At the r2SCAN+rVV10 level, the V_{Se}^0 defect in tetragonal In2GeSe (I-42d, No. 122) shows a change in net magnetic moment per vacancy of 0.00 μB.
According to r2SCAN, the V_{N}^0 defect in cubic Sc3CdN (Pm-3m, No. 221) has a change in net magnetic moment per vacancy of 0.00 μB.
According to r2SCAN, the V_{Se}^0 defect in cubic Cs3BiSe3 (P2_13, No. 198) has a change in net magnetic moment per vacancy of 0.00 μB.
At the r2SCAN level, the V_{Al}^0 defect in rhombohedral Al6C3N2 (R-3m, No. 166) (remark: unsure) shows a change in net magnetic moment per vacancy of 0.00 μB.